Calculated properties

Q: What does r2SCAN+rVV10 give for C18H36I20N4 [P-1]?
A: The mean Bader charge (C) is 0.21 e, the mean Bader charge (H) is 0.06 e, the mean Bader charge (N) is -1.03 e and the mean Bader charge (I) is -0.09 e.